PBEsol on HSE06 geometries predicts that a Fe-for-Al substitution in wurtzite AlN [P63mc, hexagonal] (charge +1, spin 2, about C3v symmetry, nucleus: Al with 4 N at 1.87 to 1.95 Å, 3.12 Å from the atom with the most spin, mean of 3 alike) (remark: the isotropic part lacks core polarization) has an a_iso(²⁷Al) of 3.89 MHz and a ²⁷Al anisotropic hyperfine constant b (A∥ = a + 2b) of 0.89 MHz. DD-PBE0 on HSE06 geometries predicts that a Tc-for-Al substitution in α-Al2O3 [R-3c, rhombohedral] (charge +1, spin 3/2, about C3 symmetry, nucleus: Al with 6 O at 1.84 to 1.99 Å, 3.56 Å from the atom with the most spin, mean of 3 alike) (remark: the isotropic part lacks core polarization) has an a_iso(²⁷Al) of 3.12 MHz and a ²⁷Al anisotropic hyperfine constant b (A∥ = a + 2b) of 0.69 MHz.